{"compound": "Ca2ScSbO6", "space_group": "P21/c", "system": "(10-1) surface, ending in O over O and O", "method": "r2SCAN", "shift of the outer O atoms toward the vacuum, relative to the slab midplane [Å]": -0.27}